At the r²SCAN ΔSCF on r²SCAN+rVV10 geometries level, a surface Zn atom (bonded to 3 O, and to N of the adsorbate; 1.2 Å below the adsorbate-free surface's top heavy atom) beside reacted Ti(NMe2)4 (split into C6H18N3Ti (on O and Zn) and C2H6N (on Ga)) on bare a-InGaZnO$_4$ (at a coverage of 0.86/nm²) (remark: its lab check passed, but had no case like this; one small patch, and a learned potential made the glass; its calibration, in a metal, may not carry over; other products may be lower) shows a core-level Zn 2p3/2 binding energy (from the vacuum level of the adsorbate-free surface, calibrated to one measured line) of 1027.46 eV. According to HSE06 ΔSCF on r²SCAN+rVV10 geometries, a surface Zn atom (bonded to 3 O, and to O of the adsorbate; 0.1 Å above the adsorbate-free surface's top heavy atom; one of 2 alike) beside the adsorbed product of the step MoO2Cl* → MoO2* + Cl* (earlier: MoO2Cl2 dissociates at its bond to Cl) on ZnO(10$\bar{1}$0) (wurtzite, clean surface) (at a coverage of 0.75/nm²) (remark: its lab check passed, but had no case like this; its calibration, in a metal, may not carry over; the product may have lower forms) has a core-level Zn 2p3/2 binding energy (from the vacuum level of the adsorbate-free surface, calibrated to one measured line) of 1026.07 eV. At the PBEsol ΔSCF on r²SCAN+rVV10 geometries level, a Zn atom (in C2H5Zn; bonded to C, and to 3 Ir of the surface) of reacted ZnEt2 (split into C2H5Zn (on Ir) and C2H5 (on Ir)) on Ir(111) slab with a p(2×2) array of O adatoms in threefold fcc positions (¼ monolayer) (at a coverage of 0.98/nm²) (remark: its lab check passed, but had no case like this; its calibration, in a metal, may not carry over; other products may be lower) shows a core-level Zn 2p3/2 binding energy (from the Fermi level, calibrated to one measured line) of 1020.90 eV. According to r²SCAN ΔSCF on r²SCAN+rVV10 geometries, a Zn atom (in C2H5Zn; bonded to C, and to 3 O of the surface) of reacted ZnEt2 (split into C2H5Zn (on O) and C2H5 (on Al)) on amorphous Al$_2$O$_3$ with a surface OH density of 7.2 nm⁻² (at a coverage of 0.45/nm²) (remark: its lab check passed, but had no case like this; one small patch, and a learned potential made the glass; the surface is metastable, as it has a lower form; its calibration, in a metal, may not carry over; other products may be lower) has a core-level Zn 2p3/2 binding energy (from the vacuum level of the adsorbate-free surface, calibrated to one measured line) of 1026.80 eV.